Calculated properties

compound, symmetry, method, remark, electron effective mass [m_e]
Cs2Na2HfSe3S, "P1, no. 1", DFT-PBEsol, -, 0.45
RbKTl2BrCl3, Pm, DFT-PBEsol, -, 0.45
Sc4S2TeSeH4, "C2/m, no. 12", DFT-r2SCAN, -, 0.33
CsClF2, R-3m, DFT-PBEsol, -, 1.42
Mg4ZnO5, I4/m, WC, -, 0.32
KAgTl2O2, Cm, DFT-HSE06, -, 0.36
Be2SnGeP2As2, "C2, no. 5", DFT (LDA), -, 0.30
Sr2Ca2Mg2P2BiSb, Cm, DFT (LDA), -, 0.28
Hf2CN4, "P-3m1, no. 164", BEEF-vdW, -, 0.96
BaZnOTe, "P63mc, no. 186", r2SCAN+D3(BJ), -, 0.21
CsLiAuBi, "Ama2, no. 40", GAM, doubtful: the gap is so narrow that the bands may be inverted, 0.32
HgTlAlSeTe3, P1, DFT-r2SCAN, -, 0.25
Li2GaScO4, P2/m, r2SCAN+D3(BJ), -, 0.57
Sr4PbTe3Se2, "Cm, no. 8", r2SCAN+rVV10, doubtful, 0.20
Li3TlI4, Cmmm, MGGAC, -, 0.41
AgSnCl3, "P1, no. 1", DFT-PBEsol, -, 0.98
Cu2TeBr6, "R-3, no. 148", optPBE-vdW, -, 0.59
RuSbAs, "Pmn21, no. 31", HSE12, -, 0.56
CsMgH2F, "P4/mmm, no. 123", r2SCAN+D3(BJ)-ATM, -, 0.41
magnesium ditantalate, "C2/m, no. 12", DFT-HSE06, doubtful, 1.46
Rb2BaSnI6, "R3, no. 146", rev-vdW-DF2, -, 0.84
LiCaIrH6, "F-43m, no. 216", DFT-PBEsol, -, 0.49
K2LiAgThO4, "Cm, no. 8", DFT (LDA), -, 0.77
TiOsAl2, F-43m, BEEF-vdW, -, 0.36
Rb2SnCd2Te4, C2/m, DFT-HSE06, -, 0.35
Ba2Mg2SeS3, "Pmm2, no. 25", DFT-r2SCAN, -, 0.47
CaLa2Se4, "Fd-3m, no. 227", DFT-PBEsol, -, 0.57
AgSeO3, "P21/m, no. 11", DFT-r2SCAN, doubtful: two programs disagree under PBEsol, 1.63
strontium zincate, "P3121, no. 152", vdW-DF-cx, -, 0.35
ScGa4N5, "I-4m2, no. 119", DFT-PBEsol, -, 0.21
InZrF5, Imm2, DFT-PBEsol, doubtful, 2.69
BeCd3Se4, "I-42m, no. 121", mBJ, -, 0.20